DFT results

We ran r2SCAN on an O atom (bonded to 2 In and 2 Zn; 3.04 Å from the defect) at an O vacancy with one H 2.9 Å away (charge -1; as H on metal; the missing O was bonded to 1 In and 3 Zn; the metals nearest to the vacant site are Zn at 1.5 Å, Zn at 1.6 Å, Zn at 1.9 Å, In at 2.7 Å and In at 2.9 Å) in non-crystalline In-Zn oxide of metal composition In:Zn = 1:2 (remark: not checked against measurements; a learned potential made the glass; metals trap two of the electrons, and in HSE06 such forms are almost never as stable as charge +1; without the cell's charged background, about 0.2 eV higher per unit of positive charge; with the core hole its sign may differ) and found that its initial-state oxygen 1s core-electron binding energy minus its mean value in the film without defects is 0.15 eV and its change in the atom's initial-state O 1s binding energy on introducing the defect is 0.21 eV.
When an O atom (bonded to 1 In, 1 Ga and 2 Zn; 3.17 Å from the defect) at an O vacancy holding one H (charge -1; as H on metal; the missing O was bonded to 2 In and 2 Zn; nearest metals Zn at 1.7 Å, Zn at 2.0 Å, In at 2.3 Å, In at 2.4 Å and Ga at 3.5 Å) in amorphous In-Ga-Zn oxide (In:Ga:Zn = 5:1:3) is calculated with r2SCAN (remark: not checked against measurements; a learned potential made the glass; it may ionize in a larger cell; metals trap two of the electrons, and in HSE06 such forms are almost never as stable as charge +1; without the cell's charged background, about 0.2 eV higher per unit of positive charge; with the core hole its sign may differ), the initial-state oxygen 1s core-electron binding energy minus its mean value in the film without defects is 0.97 eV and the change in the atom's initial-state O 1s binding energy on introducing the defect is 0.14 eV.
When an O atom (bonded to 2 In and 1 Ga; 2.84 Å from the defect) at an O vacancy (charge 0; the missing O was bonded to 2 In and 1 Ga; nearest metals In at 1.4 Å, Ga at 1.8 Å, In at 2.9 Å, In at 3.3 Å and Zn at 3.5 Å) in a-InGaZnO (In:Ga:Zn = 3:1:1) is calculated with r2SCAN (remark: not checked against measurements; a learned potential made the glass; includes a lasting rearrangement of the glass; with the core hole its sign may differ), the initial-state oxygen 1s core-electron binding energy minus its mean value in the film without defects is 0.14 eV and the change in the atom's initial-state O 1s binding energy on introducing the defect is 0.06 eV.
We ran r2SCAN on an O atom (bonded to 3 In; 2.80 Å from the defect) at an O vacancy holding one H (charge +1; as H on metal; the missing O was bonded to 2 In and 1 Ga; nearest metals In at 1.9 Å, Ga at 2.0 Å, In at 2.5 Å, In at 3.4 Å and In at 3.4 Å) in amorphous In-Ga oxide (In:Ga = 2:1) (remark: not checked against measurements; a learned potential made the glass; without the cell's charged background, about 0.2 eV higher per unit of positive charge; with the core hole its sign may differ) and found that its initial-state oxygen 1s core-electron binding energy minus its mean value in the film without defects is -0.64 eV and its change in the atom's initial-state O 1s binding energy on introducing the defect is -0.01 eV.
When an O atom (bonded to 1 In, 1 Ga and 2 Zn; to 1 In and 3 Zn without the defect; 3.43 Å from the defect) at an O vacancy holding one H (charge +1; as H on metal; the missing O was bonded to 4 Zn; nearest metals Zn at 1.9 Å, Zn at 1.9 Å, Zn at 1.9 Å, Zn at 2.2 Å and Ga at 3.4 Å) in a-InGaZnO (In:Ga:Zn = 5:1:6) is calculated with r2SCAN (remark: not checked against measurements; a learned potential made the glass; without the cell's charged background, about 0.2 eV higher per unit of positive charge; with the core hole its sign may differ), the initial-state oxygen 1s core-electron binding energy minus its mean value in the film without defects is -0.31 eV and the change in the atom's initial-state O 1s binding energy on introducing the defect is 0.30 eV.
When an O atom (bonded to 1 In and 2 Ga; 2.67 Å from the defect) at an O vacancy holding one H (charge -1; as H on metal; the missing O was bonded to 2 In, 1 Ga and 1 Zn; nearest metals In at 1.8 Å, Zn at 1.9 Å, Ga at 2.3 Å, In at 2.6 Å and Zn at 3.0 Å) in amorphous InGaZnO4 is calculated with r2SCAN (remark: not checked against measurements; a learned potential made the glass; it may ionize in a larger cell; metals trap two of the electrons, and in HSE06 such forms are almost never as stable as charge +1; without the cell's charged background, about 0.2 eV higher per unit of positive charge; with the core hole its sign may differ), the initial-state oxygen 1s core-electron binding energy minus its mean value in the film without defects is -0.68 eV and the change in the atom's initial-state O 1s binding energy on introducing the defect is -0.12 eV.
When an O atom (bonded to 2 Ga and 1 Zn; 3.12 Å from the defect) at an O vacancy (charge +2; the missing O was bonded to 2 Ga and 1 Zn; nearest metals Ga at 2.7 Å, Ga at 3.2 Å, Ga at 3.3 Å, Zn at 3.4 Å and Ga at 3.5 Å) in non-crystalline Ga-Zn oxide of metal composition Ga:Zn = 1:1 is calculated with r2SCAN (remark: not checked against measurements; a learned potential made the glass; includes a lasting rearrangement of the glass; without the cell's charged background, about 0.2 eV higher per unit of positive charge; with the core hole its sign may differ), the initial-state oxygen 1s core-electron binding energy minus its mean value in the film without defects is -0.38 eV and the change in the atom's initial-state O 1s binding energy on introducing the defect is -0.06 eV.
We ran r2SCAN on an O atom (bonded to 2 In and 1 Ga; 3.49 Å from the defect) at interstitial H (charge -1; as a hydroxyl; nearest metals Ga at 2.4 Å, In at 2.6 Å, Ga at 2.7 Å, Ga at 2.9 Å and Ga at 2.9 Å) in non-crystalline In-Ga oxide of metal composition In:Ga = 1:5 (remark: not checked against measurements; a learned potential made the glass; metals trap two of the electrons, and in HSE06 such forms are almost never as stable as charge +1; without the cell's charged background, about 0.2 eV higher per unit of positive charge; with the core hole its sign may differ) and found that its initial-state oxygen 1s core-electron binding energy minus its mean value in the film without defects is 0.17 eV and its change in the atom's initial-state O 1s binding energy on introducing the defect is 0.10 eV.
We ran r2SCAN on an O atom (bonded to 2 In and 2 Zn; 3.33 Å from the defect) at an O vacancy (charge +2; the missing O was bonded to 4 Zn; nearest metals Zn at 2.2 Å, Zn at 2.5 Å, Zn at 2.6 Å, Ga at 3.3 Å and Ga at 3.6 Å) in a-InGaZnO (In:Ga:Zn = 1:1:2) (remark: not checked against measurements; a learned potential made the glass; without the cell's charged background, about 0.2 eV higher per unit of positive charge; with the core hole its sign may differ) and found that its initial-state oxygen 1s core-electron binding energy minus its mean value in the film without defects is -0.10 eV and its change in the atom's initial-state O 1s binding energy on introducing the defect is -0.21 eV.
We ran r2SCAN on an O atom (bonded to 1 In, 1 Ga and 2 Zn; to 1 In and 3 Zn without the defect; 1.72 Å from the defect) at an O vacancy (charge 0; the missing O was bonded to 2 Ga and 1 Zn; nearest metals Ga at 1.0 Å, Ga at 2.0 Å, Zn at 2.4 Å, Zn at 3.1 Å and Zn at 3.6 Å) in amorphous In-Ga-Zn oxide (In:Ga:Zn = 1:3:6) (remark: not checked against measurements; a learned potential made the glass; with the core hole its sign may differ) and found that its initial-state oxygen 1s core-electron binding energy minus its mean value in the film without defects is 0.33 eV and its change in the atom's initial-state O 1s binding energy on introducing the defect is 0.63 eV.
We ran r2SCAN on an O atom (bonded to 1 In and 3 Ga; 3.93 Å from the defect) at an O vacancy with one H 3.6 Å away (charge -1; as H on metal; the missing O was bonded to 1 In and 2 Ga; the metals nearest to the vacant site are In at 1.5 Å, Ga at 1.7 Å, In at 2.5 Å, Ga at 3.0 Å and Ga at 3.3 Å) in non-crystalline In-Ga oxide of metal composition In:Ga = 1:2 (remark: not checked against measurements; a learned potential made the glass; metals trap two of the electrons, and in HSE06 such forms are almost never as stable as charge +1; without the cell's charged background, about 0.2 eV higher per unit of positive charge; with the core hole its sign may differ) and found that its initial-state oxygen 1s core-electron binding energy minus its mean value in the film without defects is 0.65 eV and its change in the atom's initial-state O 1s binding energy on introducing the defect is 0.35 eV.
When an O atom (bonded to 3 Ga; 3.35 Å from the defect) at interstitial H (charge +1; as a hydroxyl; nearest metals Ga at 2.4 Å, Ga at 2.4 Å, Ga at 2.4 Å, Ga at 2.5 Å and Ga at 2.9 Å) in non-crystalline Ga-Zn oxide of metal composition Ga:Zn = 5:1 is calculated with r2SCAN (remark: not checked against measurements; a learned potential made the glass; without the cell's charged background, about 0.2 eV higher per unit of positive charge; with the core hole its sign may differ), the initial-state oxygen 1s core-electron binding energy minus its mean value in the film without defects is -0.56 eV and the change in the atom's initial-state O 1s binding energy on introducing the defect is 0.02 eV.
We ran r2SCAN on an O atom (bonded to 3 Ga; 3.24 Å from the defect) at an O vacancy (charge 0; the missing O was bonded to 3 Ga; nearest metals Ga at 1.6 Å, Ga at 1.6 Å, Ga at 2.7 Å, Ga at 3.1 Å and Ga at 3.6 Å) in amorphous form of Ga<sub>2</sub>O<sub>3</sub> (remark: not checked against measurements; a learned potential made the glass; with the core hole its sign may differ) and found that its initial-state oxygen 1s core-electron binding energy minus its mean value in the film without defects is -0.25 eV and its change in the atom's initial-state O 1s binding energy on introducing the defect is -0.34 eV.
When an O atom (bonded to 4 In; to 3 In without the defect; 3.46 Å from the defect) at interstitial H (charge +1; as a hydroxyl; nearest metals Zn at 2.5 Å, Zn at 2.6 Å, Zn at 2.6 Å, In at 2.6 Å and In at 2.8 Å) in non-crystalline In-Zn oxide of metal composition In:Zn = 1:1 is calculated with r2SCAN (remark: not checked against measurements; a learned potential made the glass; without the cell's charged background, about 0.2 eV higher per unit of positive charge; with the core hole its sign may differ), the initial-state oxygen 1s core-electron binding energy minus its mean value in the film without defects is 0.04 eV and the change in the atom's initial-state O 1s binding energy on introducing the defect is 0.17 eV.
We ran r2SCAN on an O atom (bonded to 3 In; to 4 In without the defect; 3.72 Å from the defect) at interstitial H (charge -1; as a hydroxyl; nearest metals In at 2.4 Å, In at 2.7 Å, In at 2.8 Å, In at 2.8 Å and Zn at 3.2 Å) in non-crystalline In-Zn oxide of metal composition In:Zn = 5:1 (remark: not checked against measurements; a learned potential made the glass; it may ionize in a larger cell; metals trap two of the electrons, and in HSE06 such forms are almost never as stable as charge +1; includes a lasting rearrangement of the glass; without the cell's charged background, about 0.2 eV higher per unit of positive charge; with the core hole its sign may differ) and found that its initial-state oxygen 1s core-electron binding energy minus its mean value in the film without defects is -0.16 eV and its change in the atom's initial-state O 1s binding energy on introducing the defect is -0.34 eV.
When an O atom (bonded to 1 In and 2 Ga; to 2 In and 2 Ga without the defect; 3.30 Å from the defect) at an O vacancy (charge 0; the missing O was bonded to 1 In and 2 Ga; nearest metals Ga at 1.4 Å, Ga at 1.5 Å, In at 3.3 Å, In at 3.4 Å and Ga at 3.5 Å) in a-InGaZnO (In:Ga:Zn = 1:2:1) is calculated with r2SCAN (remark: not checked against measurements; a learned potential made the glass; includes a lasting rearrangement of the glass; with the core hole its sign may differ), the initial-state oxygen 1s core-electron binding energy minus its mean value in the film without defects is 0.61 eV and the change in the atom's initial-state O 1s binding energy on introducing the defect is -0.06 eV.
We ran r2SCAN on an O atom (bonded to 3 Ga; 3.45 Å from the defect) at interstitial H (charge -1; as a hydroxyl; nearest metals Ga at 2.4 Å, Ga at 2.6 Å, Zn at 2.7 Å, Ga at 2.8 Å and In at 3.0 Å) in a-InGaZnO (In:Ga:Zn = 1:4:1) (remark: not checked against measurements; a learned potential made the glass; it may ionize in a larger cell; metals trap two of the electrons, and in HSE06 such forms are almost never as stable as charge +1; without the cell's charged background, about 0.2 eV higher per unit of positive charge; with the core hole its sign may differ) and found that its initial-state oxygen 1s core-electron binding energy minus its mean value in the film without defects is 0.41 eV and its change in the atom's initial-state O 1s binding energy on introducing the defect is 0.16 eV.
We ran r2SCAN on an O atom (bonded to 2 In and 1 Ga; 2.78 Å from the defect) at interstitial H (charge +1; as a hydroxyl; nearest metals Zn at 2.4 Å, In at 2.5 Å, Zn at 2.5 Å, Ga at 2.6 Å and Zn at 2.7 Å) in a-InGaZnO (In:Ga:Zn = 3:2:1) (remark: not checked against measurements; a learned potential made the glass; without the cell's charged background, about 0.2 eV higher per unit of positive charge; with the core hole its sign may differ) and found that its initial-state oxygen 1s core-electron binding energy minus its mean value in the film without defects is -0.41 eV and its change in the atom's initial-state O 1s binding energy on introducing the defect is 0.00 eV.
When an O atom (bonded to 2 Ga and 1 Zn; 3.04 Å from the defect) at an O vacancy holding one H (charge +1; as H on metal; the missing O was bonded to 2 Ga and 1 Zn; nearest metals Ga at 1.8 Å, Zn at 2.1 Å, Ga at 2.7 Å, Ga at 3.6 Å and Ga at 3.6 Å) in non-crystalline Ga-Zn oxide of metal composition Ga:Zn = 2:1 is calculated with r2SCAN (remark: not checked against measurements; a learned potential made the glass; without the cell's charged background, about 0.2 eV higher per unit of positive charge; with the core hole its sign may differ), the initial-state oxygen 1s core-electron binding energy minus its mean value in the film without defects is 0.29 eV and the change in the atom's initial-state O 1s binding energy on introducing the defect is 0.17 eV.
We ran r2SCAN on an O atom (bonded to 3 In and 1 Zn; 2.47 Å from the defect) at an O vacancy with one H 3.6 Å away (charge -1; as H on metal; the missing O was bonded to 3 In and 1 Zn; the metals nearest to the vacant site are In at 1.7 Å, In at 2.0 Å, In at 2.3 Å, In at 3.5 Å and In at 3.9 Å) in amorphous In-Ga-Zn oxide (In:Ga:Zn = 10:1:1) (remark: not checked against measurements; a learned potential made the glass; it may ionize in a larger cell; metals trap two of the electrons, and in HSE06 such forms are almost never as stable as charge +1; without the cell's charged background, about 0.2 eV higher per unit of positive charge; with the core hole its sign may differ) and found that its initial-state oxygen 1s core-electron binding energy minus its mean value in the film without defects is -0.32 eV and its change in the atom's initial-state O 1s binding energy on introducing the defect is -0.04 eV.
We ran r2SCAN on an O atom (bonded to 1 In and 3 Zn; 3.33 Å from the defect) at an O vacancy (charge 0; the missing O was bonded to 2 Ga and 1 Zn; nearest metals Ga at 1.3 Å, Zn at 1.9 Å, Ga at 2.7 Å, Zn at 2.8 Å and In at 3.4 Å) in a-InGaZnO (In:Ga:Zn = 2:1:2) (remark: not checked against measurements; a learned potential made the glass; includes a lasting rearrangement of the glass; with the core hole its sign may differ) and found that its initial-state oxygen 1s core-electron binding energy minus its mean value in the film without defects is -0.28 eV and its change in the atom's initial-state O 1s binding energy on introducing the defect is -0.02 eV.
When an O atom (bonded to 1 In and 3 Zn; 3.49 Å from the defect) at interstitial H (charge -1; as a hydroxyl; nearest metals Zn at 2.4 Å, Zn at 2.4 Å, Zn at 2.7 Å, Zn at 2.7 Å and Zn at 3.0 Å) in non-crystalline In-Zn oxide of metal composition In:Zn = 1:5 is calculated with r2SCAN (remark: not checked against measurements; a learned potential made the glass; it may ionize in a larger cell; metals trap two of the electrons, and in HSE06 such forms are almost never as stable as charge +1; includes a lasting rearrangement of the glass; without the cell's charged background, about 0.2 eV higher per unit of positive charge; with the core hole its sign may differ), the initial-state oxygen 1s core-electron binding energy minus its mean value in the film without defects is -0.22 eV and the change in the atom's initial-state O 1s binding energy on introducing the defect is -0.01 eV.
We ran r2SCAN on an O atom (bonded to 4 Zn; 2.84 Å from the defect) at an O vacancy holding one H (charge -1; as H on metal; the missing O was bonded to 1 In and 2 Zn; nearest metals Zn at 1.2 Å, In at 1.8 Å, Zn at 2.0 Å, Zn at 3.2 Å and Zn at 3.3 Å) in a-InGaZnO (In:Ga:Zn = 2:1:3) (remark: not checked against measurements; a learned potential made the glass; it may ionize in a larger cell; metals trap two of the electrons, and in HSE06 such forms are almost never as stable as charge +1; without the cell's charged background, about 0.2 eV higher per unit of positive charge; with the core hole its sign may differ) and found that its initial-state oxygen 1s core-electron binding energy minus its mean value in the film without defects is 0.16 eV and its change in the atom's initial-state O 1s binding energy on introducing the defect is 0.29 eV.
When an O atom (bonded to 2 Ga and 1 Zn; 2.15 Å from the defect) at interstitial H (charge +1; as a hydroxyl; nearest metals Ga at 2.4 Å, In at 2.6 Å, Ga at 2.7 Å, Zn at 2.9 Å and Ga at 3.2 Å) in a-InGaZnO (In:Ga:Zn = 1:3:2) is calculated with r2SCAN (remark: not checked against measurements; a learned potential made the glass; without the cell's charged background, about 0.2 eV higher per unit of positive charge; with the core hole its sign may differ), the initial-state oxygen 1s core-electron binding energy minus its mean value in the film without defects is 0.20 eV and the change in the atom's initial-state O 1s binding energy on introducing the defect is 0.25 eV.